Calculated properties

The band of the antisymmetric Si-H stretch of SiH3 bonded to Ge (2 modes per cell) at the reacting site after the step SiH4(g) → SiH3* + H* (at neighbouring atoms of two dimers in one row (bare Ge and bare Ge)) on clean Si(001)-(2×1) surface (2.4 nm² cell) was studied in r²SCAN+rVV10 (remark: not checked against measurements; this method's intensities are noisy on Si and Ge, and weak ones by twofold or more; the product may have lower forms), where its absolute IR intensity A per cell (E-field perpendicular to the surface) equals 8.0 km/mol.

The band of the N-C stretch of CH2 bonded to C and N (mixed with the N-C stretch of CH3 bonded to N; skeletal bend at Hf bonded to two N and two O; 2 modes per cell) at the reacting site after the step O-H* + O-Hf(NEtMe)3* → (O)2Hf(NEtMe)2* + HNEtMe (earlier: Hf(NEtMe)4 binds at O-H and loses NEtMe as HNEtMe) on a-SiO₂ with 4.1 surface OH sites per nm² (1.5 nm² cell) was studied in r²SCAN+rVV10 (remark: not checked against measurements; one small patch, and a learned potential made the glass; the product may have lower forms), where its absolute IR intensity A per cell (E-field perpendicular to the surface) equals 8.6 km/mol.